crystal	case	functional	zero-point correction to the activation barrier (from the adsorbed state) [eV]	zero-point correction to the transition-state energy (relative to the separated reactants) [eV]	zero-point correction to the adsorption energy before reaction [eV]	zero-point correction to the reaction energy (from the separated reactants to the separated products) [eV]
Ge(111), with one H on each top Ge atom	etch step (*Ge)GeHF2 + H2O(g) → *GeH + GeHF2(OH)(g) (H2O breaking the last Ge-Ge back bond), 1.25 nm² cell	r2SCAN+rVV10	-0.13	-0.07	0.06	-0.02
α-cristobalite SiO2(101) with 4.9 single silanols per nm²	reaction O-H* + Nb(OEt)5 → O-Nb(OEt)4* + EtOH (first ligand exchange), 1.63 nm² cell	r2SCAN+rVV10	-0.08	-0.08	0.00	0.00